Computed values

crystal  space group  case  functional  result
magnesium lead tin selenide MgPbSnSe3  P3m1  -  PET-OMAD-S (machine-learned potential)  elastic constant C44 38.28 GPa; Poisson's ratio (Hill average) 0.294; longitudinal speed of sound in a polycrystal 3.649 km/s; transverse speed of sound in a polycrystal 1.972 km/s; elastic Debye temperature 224.0 K
Pt-Au-Ga compound Pt2AuGa2  P4/mbm  (100) slab, 14.8 Å film  MS-B86bl  work function 4.9 eV